Simulation summary

At the DD-PBE0 on HSE06 geometries level, the Ir_i defect in alpha-quartz SiO2 [P3221, no. 154] (charge +2, spin 1/2, about C1 symmetry, nucleus: Ir with 5 O at 2.01 to 2.47 Å, part of the defect and with the most spin) (remark: transition-metal guests' couplings missed their lab check; the orbital term is left out, and may be large; the isotropic part lacks core polarization) shows an anisotropic ¹⁹³Ir hyperfine constant b (A∥ = a + 2b) of 15.0 MHz.